First-principles data

With r2SCAN, we obtain for Ti2MnRh2CuAl2 in P-4m2, tetragonal an atomic volume of 13 Å3/atom. Calculations on Fr2BeSe2 in C2/m, monoclinic with r2SCAN+rVV10 yield an electron occupation of the 4p subshell per selenium atom of 4.9 and a selenium 4p band centre (filled states only, valence band top at zero) of -1.26 eV. Calculations on C19H12O2S2 in C2/c, monoclinic with r2SCAN+rVV10 yield a NN C–H separation of 1.08 Å, a NN C–O separation of 1.24 Å, a distance between nearest carbon atoms of 1.36 Å and a NN C–S separation of 1.70 Å. With r2SCAN+U, we obtain for hodgkinsonite (Zn2MnSiO4(OH)2) a hole effective mass along [001] of 5.2 mₑ and a b-axis hole effective mass of 7.8 mₑ.